First-principles data

When SiSe [Pnma] (temperature: 300, mass of: Si, mass: 72.6) is calculated with Boltzmann equation in r²SCAN+D4, with Si's mass set to 72.6, the share of the lattice thermal conductivity that is tunnelling between modes at 300 K by the Boltzmann equation in r2SCAN, with one element's mass changed is 3.00 %, the share of the heat-carrying phonons' scattering that is by four-phonon collisions at 300 K by the Boltzmann equation in r2SCAN, with one element's mass changed is 21.0 %, the free path beyond which half of the heat is carried at 300 K by the Boltzmann equation in r2SCAN, with one element's mass changed is 8.8 nm, the lattice thermal conductivity along a at 300 K by the Boltzmann equation in r2SCAN, with one element's mass changed is 0.74 W/(m K), the lattice thermal conductivity along b at 300 K by the Boltzmann equation in r2SCAN, with one element's mass changed is 5.32 W/(m K) and the lattice thermal conductivity along c at 300 K by the Boltzmann equation in r2SCAN, with one element's mass changed is 1.78 W/(m K).
We ran Boltzmann equation in r²SCAN, with As's mass set to 209 on W$_2$SbAs$_3$O$_{12}$ [Pm] (temperature: 300, mass of: As, mass: 209.0) and found that its share of the lattice thermal conductivity that is tunnelling between modes at 300 K by the Boltzmann equation in r2SCAN, with one element's mass changed is 6.52 %, its share of the heat-carrying phonons' scattering that is by four-phonon collisions at 300 K by the Boltzmann equation in r2SCAN, with one element's mass changed is 5.3 %, its free path beyond which half of the heat is carried at 300 K by the Boltzmann equation in r2SCAN, with one element's mass changed is 26.2 nm, its lattice thermal conductivity along a at 300 K by the Boltzmann equation in r2SCAN, with one element's mass changed is 4.05 W/(m K), its lattice thermal conductivity along b at 300 K by the Boltzmann equation in r2SCAN, with one element's mass changed is 6.94 W/(m K) and its lattice thermal conductivity along c at 300 K by the Boltzmann equation in r2SCAN, with one element's mass changed is 4.11 W/(m K).
We ran Boltzmann equation in r²SCAN, with Si's mass set to 72.6 on TiSi$_2$O$_6$ [C2/c] (temperature: 300, mass of: Si, mass: 72.6) and found that its share of the lattice thermal conductivity that is tunnelling between modes at 300 K by the Boltzmann equation in r2SCAN, with one element's mass changed is 4.14 %, its share of the heat-carrying phonons' scattering that is by four-phonon collisions at 300 K by the Boltzmann equation in r2SCAN, with one element's mass changed is 10.2 %, its free path beyond which half of the heat is carried at 300 K by the Boltzmann equation in r2SCAN, with one element's mass changed is 40.7 nm, its lattice thermal conductivity along a at 300 K by the Boltzmann equation in r2SCAN, with one element's mass changed is 8.36 W/(m K), its lattice thermal conductivity along b at 300 K by the Boltzmann equation in r2SCAN, with one element's mass changed is 8.10 W/(m K) and its lattice thermal conductivity along c at 300 K by the Boltzmann equation in r2SCAN, with one element's mass changed is 13.45 W/(m K).
We ran Boltzmann equation in r²SCAN, with Sn's mass set to 195.1 on Sm2Sn2O7 [Fd-3m] (temperature: 300, mass of: Sn, mass: 195.1) and found that its share of the lattice thermal conductivity that is tunnelling between modes at 300 K by the Boltzmann equation in r2SCAN, with one element's mass changed is 7.58 %, its share of the heat-carrying phonons' scattering that is by four-phonon collisions at 300 K by the Boltzmann equation in r2SCAN, with one element's mass changed is 8.1 %, its free path beyond which half of the heat is carried at 300 K by the Boltzmann equation in r2SCAN, with one element's mass changed is 88.5 nm, its lattice thermal conductivity along a at 300 K by the Boltzmann equation in r2SCAN, with one element's mass changed is 5.71 W/(m K), its lattice thermal conductivity along b at 300 K by the Boltzmann equation in r2SCAN, with one element's mass changed is 5.71 W/(m K) and its lattice thermal conductivity along c at 300 K by the Boltzmann equation in r2SCAN, with one element's mass changed is 5.71 W/(m K).
When ZnGaAsS [R3m] (temperature: 300, mass of: Ga, mass: 27.0) is calculated with Boltzmann equation in r²SCAN, with Ga's mass set to 27, the share of the lattice thermal conductivity that is tunnelling between modes at 300 K by the Boltzmann equation in r2SCAN, with one element's mass changed is 0.48 %, the share of the heat-carrying phonons' scattering that is by four-phonon collisions at 300 K by the Boltzmann equation in r2SCAN, with one element's mass changed is 10.9 %, the free path beyond which half of the heat is carried at 300 K by the Boltzmann equation in r2SCAN, with one element's mass changed is 223.5 nm, the lattice thermal conductivity along a at 300 K by the Boltzmann equation in r2SCAN, with one element's mass changed is 20.59 W/(m K), the lattice thermal conductivity along b at 300 K by the Boltzmann equation in r2SCAN, with one element's mass changed is 20.59 W/(m K) and the lattice thermal conductivity along c at 300 K by the Boltzmann equation in r2SCAN, with one element's mass changed is 19.54 W/(m K).
When monoclinic Li$_2$CO$_3$ (temperature: 300, mass of: Li, mass: 23.0) is calculated with Boltzmann equation in r²SCAN, with Li's mass set to 23, the share of the lattice thermal conductivity that is tunnelling between modes at 300 K by the Boltzmann equation in r2SCAN, with one element's mass changed is 9.26 %, the share of the heat-carrying phonons' scattering that is by four-phonon collisions at 300 K by the Boltzmann equation in r2SCAN, with one element's mass changed is 30.2 %, the free path beyond which half of the heat is carried at 300 K by the Boltzmann equation in r2SCAN, with one element's mass changed is 22.5 nm, the lattice thermal conductivity along a at 300 K by the Boltzmann equation in r2SCAN, with one element's mass changed is 6.75 W/(m K), the lattice thermal conductivity along b at 300 K by the Boltzmann equation in r2SCAN, with one element's mass changed is 5.44 W/(m K) and the lattice thermal conductivity along c at 300 K by the Boltzmann equation in r2SCAN, with one element's mass changed is 3.57 W/(m K).
We ran Boltzmann equation in r²SCAN, with Sc's mass set to 12 on half-Heusler ScPtSb (temperature: 300, mass of: Sc, mass: 12.0) and found that its share of the lattice thermal conductivity that is tunnelling between modes at 300 K by the Boltzmann equation in r2SCAN, with one element's mass changed is 0.37 %, its share of the heat-carrying phonons' scattering that is by four-phonon collisions at 300 K by the Boltzmann equation in r2SCAN, with one element's mass changed is 8.3 %, its free path beyond which half of the heat is carried at 300 K by the Boltzmann equation in r2SCAN, with one element's mass changed is 66.9 nm, its lattice thermal conductivity along a at 300 K by the Boltzmann equation in r2SCAN, with one element's mass changed is 15.12 W/(m K), its lattice thermal conductivity along b at 300 K by the Boltzmann equation in r2SCAN, with one element's mass changed is 15.12 W/(m K) and its lattice thermal conductivity along c at 300 K by the Boltzmann equation in r2SCAN, with one element's mass changed is 15.12 W/(m K).
We ran Boltzmann equation in r²SCAN, with Li's mass set to 107.9 on LiAlTe2 [I-42d] (temperature: 300, mass of: Li, mass: 107.9) and found that its share of the lattice thermal conductivity that is tunnelling between modes at 300 K by the Boltzmann equation in r2SCAN, with one element's mass changed is 2.66 %, its share of the heat-carrying phonons' scattering that is by four-phonon collisions at 300 K by the Boltzmann equation in r2SCAN, with one element's mass changed is 12.6 %, its free path beyond which half of the heat is carried at 300 K by the Boltzmann equation in r2SCAN, with one element's mass changed is 113.9 nm, its lattice thermal conductivity along a at 300 K by the Boltzmann equation in r2SCAN, with one element's mass changed is 2.66 W/(m K), its lattice thermal conductivity along b at 300 K by the Boltzmann equation in r2SCAN, with one element's mass changed is 2.66 W/(m K) and its lattice thermal conductivity along c at 300 K by the Boltzmann equation in r2SCAN, with one element's mass changed is 3.02 W/(m K).
When CuGaGeTe4 [I-4] (temperature: 300, mass of: Te, mass: 32.1) is calculated with Boltzmann equation in r²SCAN+rVV10, with Te's mass set to 32.1, the share of the lattice thermal conductivity that is tunnelling between modes at 300 K by the Boltzmann equation in r2SCAN, with one element's mass changed is 0.94 %, the share of the heat-carrying phonons' scattering that is by four-phonon collisions at 300 K by the Boltzmann equation in r2SCAN, with one element's mass changed is 9.6 %, the free path beyond which half of the heat is carried at 300 K by the Boltzmann equation in r2SCAN, with one element's mass changed is 83.1 nm, the lattice thermal conductivity along a at 300 K by the Boltzmann equation in r2SCAN, with one element's mass changed is 6.91 W/(m K), the lattice thermal conductivity along b at 300 K by the Boltzmann equation in r2SCAN, with one element's mass changed is 6.91 W/(m K) and the lattice thermal conductivity along c at 300 K by the Boltzmann equation in r2SCAN, with one element's mass changed is 6.62 W/(m K).
When Al$_2$Ge$_2$O$_7$ [C2/c] (temperature: 300, mass of: Al, mass: 87.6) is calculated with Boltzmann equation in r²SCAN, with Al's mass set to 87.6, the share of the lattice thermal conductivity that is tunnelling between modes at 300 K by the Boltzmann equation in r2SCAN, with one element's mass changed is 3.56 %, the share of the heat-carrying phonons' scattering that is by four-phonon collisions at 300 K by the Boltzmann equation in r2SCAN, with one element's mass changed is 8.6 %, the free path beyond which half of the heat is carried at 300 K by the Boltzmann equation in r2SCAN, with one element's mass changed is 105.9 nm, the lattice thermal conductivity along a at 300 K by the Boltzmann equation in r2SCAN, with one element's mass changed is 11.22 W/(m K), the lattice thermal conductivity along b at 300 K by the Boltzmann equation in r2SCAN, with one element's mass changed is 12.12 W/(m K) and the lattice thermal conductivity along c at 300 K by the Boltzmann equation in r2SCAN, with one element's mass changed is 11.34 W/(m K).
We ran Boltzmann equation in r²SCAN, with Cl's mass set to 1 on La(CN2)Cl [P21/m] (temperature: 300, mass of: Cl, mass: 1.0) and found that its share of the lattice thermal conductivity that is tunnelling between modes at 300 K by the Boltzmann equation in r2SCAN, with one element's mass changed is 2.62 %, its share of the heat-carrying phonons' scattering that is by four-phonon collisions at 300 K by the Boltzmann equation in r2SCAN, with one element's mass changed is 5.5 %, its free path beyond which half of the heat is carried at 300 K by the Boltzmann equation in r2SCAN, with one element's mass changed is 43.9 nm, its lattice thermal conductivity along a at 300 K by the Boltzmann equation in r2SCAN, with one element's mass changed is 7.80 W/(m K), its lattice thermal conductivity along b at 300 K by the Boltzmann equation in r2SCAN, with one element's mass changed is 7.11 W/(m K) and its lattice thermal conductivity along c at 300 K by the Boltzmann equation in r2SCAN, with one element's mass changed is 4.92 W/(m K).
We ran Boltzmann equation in r²SCAN, with Y's mass set to 45 on wakefieldite (YVO$_4$) (temperature: 300, mass of: Y, mass: 45.0) and found that its share of the lattice thermal conductivity that is tunnelling between modes at 300 K by the Boltzmann equation in r2SCAN, with one element's mass changed is 4.56 %, its share of the heat-carrying phonons' scattering that is by four-phonon collisions at 300 K by the Boltzmann equation in r2SCAN, with one element's mass changed is 9.6 %, its free path beyond which half of the heat is carried at 300 K by the Boltzmann equation in r2SCAN, with one element's mass changed is 26.1 nm, its lattice thermal conductivity along a at 300 K by the Boltzmann equation in r2SCAN, with one element's mass changed is 9.90 W/(m K), its lattice thermal conductivity along b at 300 K by the Boltzmann equation in r2SCAN, with one element's mass changed is 9.90 W/(m K) and its lattice thermal conductivity along c at 300 K by the Boltzmann equation in r2SCAN, with one element's mass changed is 14.65 W/(m K).